Simulation summary

We ran r²SCAN linear response on Cs2MnPdCl6 [R-3m] (transition: Néel) and found that its Curie-Weiss temperature from linear response is -173 K, its magnon bandwidth from linear-response theory is 451 meV and its magnon velocity v_m calculated by the linear-response method is 24.3 km/s. When VReCl6 [R3, no. 146] (transition: Néel) is calculated with r²SCAN linear response, the Curie-Weiss temperature from linear response is -532 K, the magnon bandwidth from linear-response theory is 106 meV and the magnon velocity v_m calculated by the linear-response method is 37.7 km/s. When Sr2CrRuO6 [Fm-3m, no. 225] (transition: Curie) is calculated with r²SCAN linear response, the Curie-Weiss temperature from linear response is -901 K and the magnon bandwidth from linear-response theory is 173 meV. We ran PBE linear response on Mn2Co4SnSb [P4/mmm, no. 123] (transition: Curie) and found that its Curie-Weiss temperature from linear response is 965 K, its magnon bandwidth from linear-response theory is 687 meV and its D_sw (linear response) is 597 meV Å². We ran r²SCAN linear response on MnFeGaO4 [Imma, no. 74] (transition: Curie) and found that its Curie-Weiss temperature from linear response is -812 K and its magnon bandwidth from linear-response theory is 78 meV. When Li2Mn3CuP3 [P4/nmm, no. 129] (transition: Néel) is calculated with PBE+U linear response, the Curie-Weiss temperature from linear response is -2025 K. We ran r²SCAN linear response on Mn4WN5 [I-4, no. 82] (transition: Néel) and found that its Curie-Weiss temperature from linear response is -1152 K, its magnon bandwidth from linear-response theory is 105 meV and its magnon velocity v_m calculated by the linear-response method is 33.0 km/s. When Li3Mn2NiAs3 [P4/nmm, no. 129] (transition: Néel) is calculated with PBE linear response, the Curie-Weiss temperature from linear response is -2909 K. We ran PBE+U linear response on quadruple perovskite CaCu3Mn4O12 [Im-3] (transition: Curie) and found that its Curie-Weiss temperature from linear response is -105 K, its magnon bandwidth from linear-response theory is 158 meV and its D_sw (linear response) is 136 meV Å². We ran r²SCAN linear response on Rb2Cr3S4 [Cm, no. 8] (transition: Néel) and found that its Curie-Weiss temperature from linear response is -891 K, its magnon bandwidth from linear-response theory is 123 meV and its magnon velocity v_m calculated by the linear-response method is 33.9 km/s. When BaFe2OSe2 [Pmmn, no. 59] (transition: Néel) is calculated with r²SCAN linear response, the Curie-Weiss temperature from linear response is -770 K, the magnon bandwidth from linear-response theory is 110 meV and the magnon velocity v_m calculated by the linear-response method is 41.3 km/s. We ran r²SCAN linear response on Ba2FeAuO6 [Fm-3m, no. 225] (transition: Néel) and found that its Curie-Weiss temperature from linear response is -479 K, its magnon bandwidth from linear-response theory is 50 meV and its magnon velocity v_m calculated by the linear-response method is 35.3 km/s. When Mn2CoRh [Fm-3m, no. 225] (transition: Curie) is calculated with PBE linear response, the Curie-Weiss temperature from linear response is 399 K and the magnon bandwidth from linear-response theory is 472 meV. We ran r²SCAN linear response on Ca2NiN2 [I4/mmm, no. 139] and found that its Curie-Weiss temperature from linear response is -315 K. We ran r²SCAN linear response on cubic potassium manganese chloride (transition: Néel) and found that its Curie-Weiss temperature from linear response is -254 K, its magnon bandwidth from linear-response theory is 24 meV and its magnon velocity v_m calculated by the linear-response method is 10.7 km/s. In the lab, KMnCl3 (tetragonal) shows a Curie-Weiss temperature of -122 K. We ran PBE+U linear response on manganese ferrite (MnFe2O4) [Imma, no. 74] (transition: Curie) and found that its Curie-Weiss temperature from linear response is -1072 K, its magnon bandwidth from linear-response theory is 157 meV and its D_sw (linear response) is 485 meV Å². Experimentally, MnFe2O4 (spinel, Fd-3m) has a Curie-Weiss temperature of 580 K (polycrystal, magnetic susceptibility). We ran r²SCAN linear response on Na3Fe2O4 [C222_1, no. 20] (transition: Curie) and found that its Curie-Weiss temperature from linear response is -688 K, its magnon bandwidth from linear-response theory is 102 meV and its D_sw (linear response) is 1241 meV Å². When CdNi2O4 [I4_1/a, no. 88] (transition: Curie) is calculated with PBE+U linear response, the Curie-Weiss temperature from linear response is 97 K, the magnon bandwidth from linear-response theory is 70 meV and the D_sw (linear response) is 169 meV Å². When iron(III) fluoride (FeF3) [Pnma, no. 62] (transition: Néel) is calculated with r²SCAN linear response, the Curie-Weiss temperature from linear response is -630 K, the magnon bandwidth from linear-response theory is 74 meV and the magnon velocity v_m calculated by the linear-response method is 24.8 km/s. Measurements on FeF3 (rhombohedral, R-3c) find a Curie-Weiss temperature of -610 K (single crystal). When chalcopyrite-type copper iron selenide (transition: Néel) is calculated with r²SCAN linear response, the Curie-Weiss temperature from linear response is -995 K, the magnon bandwidth from linear-response theory is 132 meV and the magnon velocity v_m calculated by the linear-response method is 54.8 km/s. We ran r²SCAN linear response on nickel trifluoride (NiF3) [R-3, no. 148] (transition: Curie) and found that its Curie-Weiss temperature from linear response is 125 K, its magnon bandwidth from linear-response theory is 50 meV and its D_sw (linear response) is 183 meV Å². We ran PBE+U linear response on CsCoO2 [I-42d] (transition: Néel) and found that its Curie-Weiss temperature from linear response is -1104 K, its magnon bandwidth from linear-response theory is 172 meV and its magnon velocity v_m calculated by the linear-response method is 54.5 km/s. We ran r²SCAN linear response on vanadium phosphorus triselenide (VPSe3) [P312, no. 149] and found that its Curie-Weiss temperature from linear response is -593 K. When MnFe2Se4 [I222, no. 23] (transition: Curie) is calculated with r²SCAN linear response, the Curie-Weiss temperature from linear response is -1798 K. When L21 Fe2VSi (transition: Néel) is calculated with PBE linear response, the Curie-Weiss temperature from linear response is 18 K, the magnon bandwidth from linear-response theory is 563 meV and the magnon velocity v_m calculated by the linear-response method is 80.7 km/s. We ran r²SCAN linear response on Mn2Fe2Se5 [C2] (transition: Néel) and found that its Curie-Weiss temperature from linear response is -1290 K. We ran PBE+U linear response on AgMn2O4 [P2/m, no. 10] (transition: Curie) and found that its Curie-Weiss temperature from linear response is 224 K and its magnon bandwidth from linear-response theory is 75 meV. We ran PBE linear response on Heusler Co2TaGa (transition: Curie) and found that its Curie-Weiss temperature from linear response is 599 K and its magnon bandwidth from linear-response theory is 834 meV. We ran PBE linear response on Fe2Co4AlAs [P4/mmm, no. 123] (transition: Curie) and found that its Curie-Weiss temperature from linear response is 1150 K, its magnon bandwidth from linear-response theory is 755 meV and its D_sw (linear response) is 303 meV Å².